Calculated properties

Ca2RhLiN (space group P4/mmm) | LDA | volume 18.2 Å³ per atom
CuSiSO2 (space group Pmc21), 4 GPa | rVV10 | lowest optical phonon at the zone centre (negative if imaginary) 71.70 cm⁻¹
Zn6S3Se2Te (space group R3m) | HSE06 | calculated band gap 1.27 eV
Zn7Se2Te5 (space group R3m) | HSE06 | mean electron mass 0.15 electron masses
Ga2Au3Dy (space group P6/mmm) | MACE-MPA-0 (machine-learned potential) | energy of formation -0.39 eV per atom
Ga3Ag2LiO6 (space group C2/m) | PBEsol | volume 11.6 Å³ per atom
InAuS2 (space group R-3m) | PBEsol | energy of formation -0.38 eV per atom
CsAg2Br3 (space group Immm) | r²SCAN+D3(BJ)-ATM+SOC | hole mass (harmonic mean over directions) 0.825 m_e